DFT-r2SCAN gives Co3Sr (R-3m) an average DOS within approximately ±0.2 eV of the Fermi level of 0.501 states/eV per atom, an average Fermi velocity of 5.067 10⁵ m/s, a spin polarisation in the vicinity of the Fermi level of -34.39 % and a largest atomic spin magnetic moment of 1.820 μ_B.